Simulation summary

Calculations on monoclinic YLaCs2O4 (space group P2/m) with SCAN0 yield a calculated smallest direct gap of 4.630 eV and a median energy of optical excitations of 11.77 eV.